WNb (R-3m) by WC (remark: doubtful: it includes the strain energy of another functional's geometry) -> relative energy E$_{rel}$ (reference: Cmme structure) 467.5 meV atom⁻¹